Calculated properties

compound, symmetry, method, remark, result
K2MnF5·H2O, P21/m, r²SCAN+U, -, avg. spin mag. moment per Mn (own + induced) 4 Bohr magnetons
manganous bromide (MnBr2), P-3m1, r²SCAN+U+rVV10, -, avg. spin mag. moment per Mn (own + induced) 5 Bohr magnetons
C12H10Br2FeN2O6, P21/c, r²SCAN+rVV10, -, avg. spin mag. moment per Fe (own + induced) 4 Bohr magnetons
AgF6Na2Pd, P1, r²SCAN, -, avg. spin mag. moment per Pd (own + induced) 1 Bohr magnetons
Br6K2LiTi, P21/c, r²SCAN+U+rVV10, -, avg. spin mag. moment per Ti (own + induced) 1 Bohr magnetons
C2Fe2O7, C2/c, r²SCAN+U+rVV10, -, avg. spin mag. moment per Fe (own + induced) 5 Bohr magnetons
CsRb2MnBr5, I4/mcm, r²SCAN+U+rVV10, -, avg. spin mag. moment per Mn (own + induced) 5 Bohr magnetons
NiRh5V2, I4/mmm, r²SCAN, -, avg. spin mag. moment per Ni (own + induced) 0.72 Bohr magnetons
NiSe4V2, P-3m1, r²SCAN, -, avg. spin mag. moment per Ni (own + induced) 1.5 Bohr magnetons; avg. spin mag. moment per V (own + induced) 1.76 Bohr magnetons
beta-Cu2V2O7, C2/c, r²SCAN+U, -, avg. spin mag. moment per Cu (own + induced) 1 Bohr magnetons
CoCrO12V4, P1, r²SCAN+U, -, avg. spin mag. moment per Co (own + induced) 3 Bohr magnetons; avg. spin mag. moment per Cr (own + induced) 3 Bohr magnetons
CrRh3Se4, P-43m, r²SCAN, "With all its spins parallel, the crystal lies 3.5 meV per spin above this order in r2SCAN, which is far more than in the model. So its spins don't follow the model, and none of these values can be relied on", avg. spin mag. moment per Cr (own + induced) 1.03 Bohr magnetons
EuAuAs, P63/mmc, r²SCAN+U, -, avg. spin mag. moment per Eu (own + induced) 6.98 Bohr magnetons
NaAc2OsO6, P21/c, r²SCAN, -, avg. spin mag. moment per Os (own + induced) 3 Bohr magnetons
Cl8Ga2Mn, Pc, r²SCAN+U+rVV10, -, avg. spin mag. moment per Mn (own + induced) 5 Bohr magnetons
ZrNi4In, F-43m, r²SCAN, -, avg. spin mag. moment per Ni (own + induced) 0.06 Bohr magnetons